Simulation summary

rubidium copper titanium selenide Rb2Cu2TiSe4 in P4_2/nnm / r2SCAN+rVV10 / net spin moment 0.0 μ_B/atom
Li2CeMoN4 in I-42m / r2SCAN / net spin moment 0.0 μ_B/atom
SrHfS3 (strontium hafnium sulfide) in Pnma / r2SCAN+rVV10 / net spin moment 0.0 μ_B/atom
CsTaO2(OH)2 in P31m / r2SCAN / net spin moment 0.0 μ_B/atom
Tl5O2 in R3m / vdW-DF3-opt2 / net spin moment 0.0 μ_B/atom
lithium barium phosphide LiBaP in P-6m2 / r2SCAN / net spin moment 0.0 μ_B/atom
intermetallic LuMnFe2Be2 in Cmmm / PBE / net spin moment 0.8 μ_B/atom
potassium terbium chloride K3TbCl6 in R3 / r2SCAN (remark: 4f moments left out) / net spin moment 0.0 μ_B/atom
CsRbBr6 in I422 / r2SCAN / net spin moment 0.0 μ_B/atom
sodium strontium tin sulfide Na2SrSnS4 in Fmm2 / r2SCAN+rVV10 / net spin moment 0.0 μ_B/atom
intermetallic CoGa3 in P4_2/mnm / r2SCAN / net spin moment 0.0 μ_B/atom
CsTaWN4 in P63 / r2SCAN / net spin moment 0.0 μ_B/atom
potassium strontium fluoride KSrF3 in R3c / r2SCAN / net spin moment 0.0 μ_B/atom
Rb2NaAlCl6 in Fm-3m / r2SCAN+rVV10 / net spin moment 0.0 μ_B/atom
CeIr2Al in R-3m / r2SCAN (remark: the magnetic order is undecided) / net spin moment 0.1 μ_B/atom
holmium silver bismuth telluride HoAg2BiTe4 in Pm / r2SCAN (remark: 4f moments left out) / net spin moment 0.0 μ_B/atom
lithium iron oxide Li4FeO5 in I4/m / r2SCAN / net spin moment 0.4 μ_B/atom
lithium vanadium oxide Li2VO2 in P-3m1 / r2SCAN / net spin moment 0.0 μ_B/atom
Li2Ti3S6 in R-3 / r2SCAN+rVV10 / net spin moment 0.0 μ_B/atom
gold scandium sulfide AuScS2 in P6_3/mmc / r2SCAN+rVV10 / net spin moment 0.0 μ_B/atom
NaMgBN2 in I-4m2 / r2SCAN / net spin moment 0.0 μ_B/atom
Zn2TeS in I-42d / r2SCAN / net spin moment 0.0 μ_B/atom
NaYF4 (sodium yttrium tetrafluoride) in P3 / r2SCAN+rVV10 / net spin moment 0.0 μ_B/atom
Zn2GaSbN4 in Pna21 / r2SCAN / net spin moment 0.0 μ_B/atom
Cs2MoO4 (cesium orthomolybdate) in Cm / r2SCAN / net spin moment 0.0 μ_B/atom
ruthenium osmium boride Ru3OsB8 in Pmm2 / r2SCAN / net spin moment 0.0 μ_B/atom
rubidium sodium arsenide RbNa2As in Fm-3m / r2SCAN / net spin moment 0.0 μ_B/atom
potassium aluminum arsenide KAl2As2 in R-3m / r2SCAN+rVV10 / net spin moment 0.0 μ_B/atom
sodium cadmium arsenide NaCd4As3 in P4/mmm / r2SCAN / net spin moment 0.0 μ_B/atom
K5AuO2I2 in Pbam / r2SCAN / net spin moment 0.0 μ_B/atom
intermetallic Rb2AuBi in Cmcm / r2SCAN+rVV10 / net spin moment 0.0 μ_B/atom
potassium cobalt phosphide KCo2P2 in I4/mmm / r2SCAN / net spin moment 0.0 μ_B/atom